DFT results

[r²SCAN] SrHfSiO5 [C2/c]: shortest Si–O distance = 1.64 angstrom, shortest Hf–O distance = 1.99 angstrom, shortest Sr–O distance = 2.35 angstrom
[r2SCAN+rVV10] SrPb2MgCl8 [P2/m]: average Sr Bader charge = 1.64 e, average Pb Bader charge = 1.35 e, average Mg Bader charge = 1.75 e, average Cl Bader charge = -0.76 e
[r²SCAN] Au8Zn2Si [Immm]: lightness (L*) = 86, a* value = 2, yellowness (b*) = 8, colour coordinate C* (CIELAB) = 9
[r2SCAN+rVV10] CdGaCl5 [C2/c]: mean energy of the filled chlorine 3p states measured from the valence band edge = -1.53 eV
[r²SCAN] SnTa3S8 [P63mc]: average Sn Bader charge = 1.33 e, average Ta Bader charge = 2.11 e, average S Bader charge = -0.96 e
[r2SCAN shifted to the HSE06 gap] Cd2OS [I-42d]: theoretical offset of the absorption onset above the band gap = 0.06 eV, optical absorption edge at 10 μm⁻¹ (direct transitions only) = 2.50 eV, α_dir(589 nm) = 7.9 per μm, ideal PCE at 0.5 μm absorber thickness (direct transitions only) = 31.3 %
[r2SCAN+rVV10] Rb6H5I [C2/m]: electron effective mass m* along a direction tilted 5° from the reciprocal axis a* = 1.3 m₀, effective mass of electrons at an angle of 5° to the crystallographic c axis = 1.5 m₀, effective mass of electrons along the crystallographic b axis = 2.4 m₀
[r²SCAN] Ti4C3S [P6_3/mmc]: shear modulus μ = 166 GPa, modulus of elasticity = 398 GPa, Poisson coefficient = 0.20, crystallographic density D_x = 4.77 g/cm³, bulk modulus under hydrostatic loading = 219 GPa, universal anisotropic index = 0.01
[r²SCAN] Y8AsP3Se4 [R-3m]: shear modulus μ = 55.5 GPa, modulus of elasticity = 136 GPa, Poisson coefficient = 0.23, crystallographic density D_x = 5.23 g/cm³, bulk modulus under hydrostatic loading = 83.8 GPa, universal anisotropic index = 0.67
[r²SCAN] LaRh2Ge2 [P4/nmm]: Drude plasma energy ħΩ_p = 4.11 eV, RMS Fermi velocity = 4.57 ×10⁵ m/s, ρ_0 × λ = 14.0 ×10⁻¹⁶ Ω m², min. plasma freq. = 2.25 eV, maximum Drude plasma frequency = 4.77 eV, ρ_0λ along the best axis = 10.4 ×10⁻¹⁶ Ω m²
[r²SCAN] Cu2Ag5 [C2/m]: interband imaginary permittivity ε″ at 3 eV = 3.9, interband imaginary permittivity ε″ at 5 eV = 4.0
[r2SCAN+U+rVV10] ZnIn2CrCl6 [Cm]: net spin moment = 0.00 μB per atom
[HSE06] TiO2 [Pnma]: theoretical bandgap energy = 3.80 eV [experiment: TiO2 (anatase, I41/amd): band gap 3.25 eV]
[r²SCAN] Pt4Cu3Al [I4/mmm]: ε_1 at 633 nm = -3.7, ε_2 at 633 nm = 18
[r²SCAN] Ni14CuGa [Amm2]: DOS at the Fermi level = 1.07 per eV per atom
[r²SCAN] Mg3PtAl3Ge2 [P-62m]: average volume per atom = 17.5 Å3/atom
[r2SCAN+U] Y2CoMnO6 [P21/c]: m*_DOS (electrons) = 2.9 m₀, conduction band effective density of states N_c at 300 K = 1.2e+20 cm⁻³, E(next same-spin CB) − E(lowest CB) = 0.00 eV, separation between the spin-up and spin-down conduction band minima = 0.88 eV, hole mass = 3.4 m₀, valence-band density-of-states effective mass = 4.1 m₀
[r²SCAN] Nb6MnFe [I4/mmm]: highest spin moment in any atom-centred sphere = 2.78 μB
[r²SCAN] SrHfO3 [Pnma]: theoretical volume deformation potential of the minimum direct band gap = -1.51 eV, bulk modulus under hydrostatic loading = 167 GPa
[r²SCAN] Sr2NiPt3Ga4 [P-4m2]: Bader volume averaged over Sr sites = 17.7 Å3, Bader volume averaged over Ni sites = 16.6 Å3, Bader volume averaged over Pt sites = 26.5 Å3, Bader volume averaged over Ga sites = 15.4 Å3
[r²SCAN] Ca4Zr3TaN8 [R-3m]: interband imaginary permittivity ε″ at 3 eV = 7.6, interband imaginary permittivity ε″ at 5 eV = 3.0
[r2SCAN+U] BaMnF4 [I4_1/amd]: heat of formation = -3.48 eV/atom
[r²SCAN] YMgGe [I4/mmm]: stiffness coefficient c11 = 136 GPa, stiffness coefficient c12 = 55.5 GPa, stiffness coefficient c13 = 23.5 GPa, stiffness coefficient c33 = 160 GPa, stiffness coefficient c44 = 48.7 GPa, stiffness coefficient c66 = 79.5 GPa
[r²SCAN] TiCoRhSn [F-43m]: interband imaginary permittivity ε″ at 3 eV = 24, interband imaginary permittivity ε″ at 5 eV = 10